a mean-field microkinetic model on rev-vdW-DF2 (worse than guessing on published processes) run on ruthenium thermal ALD on Ru(10-15), metal precursor dicarbonyl(cyclopentadienyl)(ethyl)ruthenium(II), co-reactant HCOOH, doses: 10 Pa for 2 s then 100 Pa for 10 s, with 5 s purges (remark: this model missed its lab check; every site acts as a step edge in the model; the precursor already loosens a ligand as it lands; the model has no sink for the precursor's carbon, so any that stays limits growth; the precursor may go on decomposing, so the real window may end far lower; the film may be impure; near this end, the cycles swing, perhaps falsely, and their mean is taken) finished: lowest temperature of the ALD window (scanned from 50 to 400 °C) = 250 °C
a mean-field microkinetic model on r2SCAN+rVV10//rev-vdW-DF2 (worse than guessing on published processes) run on thermal ALD of rhodium on Rh(111) with Rh(CH2CHCH2)(CO)2 as the precursor, followed by HI and then H2, doses: 10 Pa for 2 s then 100 Pa for 10 s then 100 Pa for 10 s, with 5 s purges (remark: this model missed its lab check; the model has no sink for the precursor's carbon, so any that stays limits growth; the slab's lower magnetic state isn't used) finished: lowest temperature of the ALD window (scanned from 50 to 400 °C) = 125 °C
a mean-field microkinetic model on r2SCAN+rVV10//rev-vdW-DF2 (worse than guessing on published processes) run on ABC thermal ALD process for Ir on Ir(111) (A = Ir(C2H4)2(acac), B = O3, C = H2), doses: 10 Pa for 2 s then 100 Pa for 10 s then 100 Pa for 10 s, with 5 s purges, acac: acetylacetonate (remark: this model missed its lab check; the model has no sink for the precursor's carbon, so any that stays limits growth) finished: lowest temperature of the ALD window (scanned from 50 to 400 °C) = 125 °C